boron nitride (BN) (F$\bar{4}$3m, No. 216), beryllium-magnesium pair (Be$_{B}$–Mg$_{B}$), charge -1, spin 1/2, about Cs symmetry, nucleus: N with 4 B at 1.54 to 1.57 Å, 2.31 Å from the atom with the most spin, mean of 2 alike; PBEsol on HSE06 geometries; isotropic part of the nitrogen-14 hyperfine tensor: 4.59 MHz; nitrogen-14 anisotropic hyperfine parameter (A∥ − a)/2: 3.30 MHz; quadrupolar coupling constant C$_Q$ for nitrogen-14: 0.35 MHz; ∫(ρ↑ − ρ↓) dV over the atom's Voronoi cell: 0.052 electrons